Simulation summary

We ran r²SCAN on Hf₅H₃ (R3̄m, rhombohedral) and found that its vF (rms) is 3.84 10⁵ m/s and its intermediate-to-minimum plasma frequency ratio is 4.0.

When Ti₇Rh₉ (C2/m, monoclinic) is calculated with r²SCAN, the vF (rms) is 2.29 10⁵ m/s.

When Y5In3 (P63/mcm) is calculated with r²SCAN, the vF (rms) is 1.53 10⁵ m/s.

When La₂Ni₁₂P₅ (P2₁/m, monoclinic) is calculated with r²SCAN, the vF (rms) is 1.59 10⁵ m/s.